Calculated properties

SbCrN [P4/nmm, #129]
functional: WC
DOS within ~0.2 eV of E_F: 0.591 states/eV per atom
spin polarization near the Fermi level: 20.70 %
highest spin moment of any atom: 0.118 Bohr magnetons

Fe5Co3 [Im-3m, #229], under biaxial strain of +3% in the (111) plane, other dimensions fixed
functional: PBEsol
DOS within ~0.2 eV of E_F: 0.441 states/eV per atom
spin polarization near the Fermi level: -26.95 %
highest spin moment of any atom: 2.709 Bohr magnetons
strain energy E_s: 30.00 meV per atom
mean biaxial stress (tension positive): 13.93 GPa

cubic LuH2
functional: WC
DOS within ~0.2 eV of E_F: 0.193 states/eV per atom
average Fermi velocity: 7.165 10⁵ m/s

NiAl2 [I4/mmm, #139], biaxially strained by +1% in the (001) plane
functional: WC
DOS within ~0.2 eV of E_F: 0.253 states/eV per atom
average Fermi velocity: 8.301 10⁵ m/s

Sr2NbTiO6 [P4/mmm, #123]
functional: WC
DOS within ~0.2 eV of E_F: 0.200 states/eV per atom

HfMoCN [P3m1, #156]
functional: LDA
DOS within ~0.2 eV of E_F: 0.336 states/eV per atom
average Fermi velocity: 3.690 10⁵ m/s

HfSc3N4 [Pm-3m, #221], uniaxial strain ∥ [001]: +3%, transverse dimensions constant
functional: WC
DOS within ~0.2 eV of E_F: 0.152 states/eV per atom

B2 CoFe
functional: PBE
DOS within ~0.2 eV of E_F: 0.719 states/eV per atom
spin polarization near the Fermi level: -61.57 %
Hill shear modulus: 92.08 GPa
isotropic Young's modulus in the Voigt–Reuss–Hill (VRH) scheme: 238.0 GPa
elastic constant C11: 264.4 GPa
elastic constant C12: 154.4 GPa

Ta3Ge2Si4 [Fmm2, #42]
functional: LDA
DOS within ~0.2 eV of E_F: 0.273 states/eV per atom

MnCoPtNi [Pmm2], +1% biaxial strain in the (100) plane
functional: PBEsol
DOS within ~0.2 eV of E_F: 1.065 states/eV per atom
average Fermi velocity: 2.414 10⁵ m/s
spin polarization near the Fermi level: -18.44 %
highest spin moment of any atom: 3.244 Bohr magnetons
strain energy E_s: 2.732 meV per atom
mean biaxial stress (tension positive): 4.075 GPa

Ge5SiC2 [R3m, #160], under biaxial strain of +2% in the (0001) plane, other dimensions fixed
functional: PBEsol
remark: doubtful
DOS within ~0.2 eV of E_F: 0.080 states/eV per atom

CoTiF6 [Fm-3m]
functional: PBEsol
remark: not the ground state
DOS within ~0.2 eV of E_F: 0.805 states/eV per atom
spin polarization near the Fermi level: -100 %
highest spin moment of any atom: 2.580 Bohr magnetons

LiAg2In [Fm-3m, #225], at the lattice parameters of LiAg2Ge
functional: LDA
DOS within ~0.2 eV of E_F: 0.243 states/eV per atom
average Fermi velocity: 13.57 10⁵ m/s

AuIn [Pm-3m, #221]
functional: PBE
DOS within ~0.2 eV of E_F: 0.441 states/eV per atom

Ru3Mo [Pmmm]
functional: PBE
DOS within ~0.2 eV of E_F: 0.962 states/eV per atom

L12 Ni3Mn
functional: TPSS
DOS within ~0.2 eV of E_F: 0.860 states/eV per atom
spin polarization near the Fermi level: 2.67 %
highest spin moment of any atom: 3.212 Bohr magnetons
experiment: ordered moment = 3.18 μB (for Mn, ordered alloy, average Mn moment)

monoclinic WP2, uniaxial strain ∥ [001]: +2.4%, transverse dimensions constant
functional: SCAN
DOS within ~0.2 eV of E_F: 0.238 states/eV per atom

CoCuAl2 [P4/mmm], +0.75% uniaxial strain along [100]
functional: PBE
DOS within ~0.2 eV of E_F: 0.358 states/eV per atom
average Fermi velocity: 6.048 10⁵ m/s
spin polarization near the Fermi level: 1.14 %
highest spin moment of any atom: 0.537 Bohr magnetons
strain energy E_s: 0.264 meV per atom
uniaxial stress σ (positive in tension): 0.947 GPa

Zr4C3N [R-3m]
functional: PBEsol
DOS within ~0.2 eV of E_F: 0.167 states/eV per atom

Zr2Ti3N5 [C2/m, #12], pressurized to 3 GPa
functional: PBEsol
DOS within ~0.2 eV of E_F: 0.393 states/eV per atom

SnSi5 [P3m1, #156], at the lattice parameters of GeSi5
functional: revTPSS
DOS within ~0.2 eV of E_F: 0.123 states/eV per atom

ZrVS2Se2 [P-3m1, #164]
functional: PBE+D3(BJ)
DOS within ~0.2 eV of E_F: 0.422 states/eV per atom
spin polarization near the Fermi level: 63.22 %
highest spin moment of any atom: 1.192 Bohr magnetons

Ru6Ge2Si [P-6], -0.5% biaxial strain in the (0001) plane
functional: LDA
DOS within ~0.2 eV of E_F: 0.812 states/eV per atom
strain energy E_s: 0.960 meV per atom
mean biaxial stress (tension positive): -2.226 GPa

Ge3C [P63mc, #186]
functional: r2SCAN
DOS within ~0.2 eV of E_F: 0.133 states/eV per atom

PdAu2In [P3m1], at 8 GPa
functional: LDA
DOS within ~0.2 eV of E_F: 0.362 states/eV per atom
average Fermi velocity: 7.563 10⁵ m/s

CoAl [C2/m, #12], non-spin-polarized
functional: r2SCAN
DOS within ~0.2 eV of E_F: 0.714 states/eV per atom

Ga4Sb3P [P-43m, #215]
functional: PW91
remark: doubtful
DOS within ~0.2 eV of E_F: 0.019 states/eV per atom

Mo [Im-3m]
functional: MS2
DOS within ~0.2 eV of E_F: 0.588 states/eV per atom
average Fermi velocity: 8.106 10⁵ m/s

Pb2SnGe [P-4m2, #115], uniaxial strain ∥ [110]: -2%
functional: r2SCAN
DOS within ~0.2 eV of E_F: 0.170 states/eV per atom
average Fermi velocity: 6.664 10⁵ m/s
strain energy E_s: 1.179 meV per atom
uniaxial stress σ (positive in tension): -0.566 GPa

ScAu2 [I4/mmm, #139], at the lattice parameters of ScCu2
functional: LDA
DOS within ~0.2 eV of E_F: 0.271 states/eV per atom
average Fermi velocity: 6.603 10⁵ m/s

CuO [P42/mmc, #131], biaxially strained by +0.8% in the (001) plane
functional: PBE+D3
DOS within ~0.2 eV of E_F: 0.548 states/eV per atom
average Fermi velocity: 3.019 10⁵ m/s

CdZnSi [P-6m2], at 12 GPa
functional: SCAN
DOS within ~0.2 eV of E_F: 0.293 states/eV per atom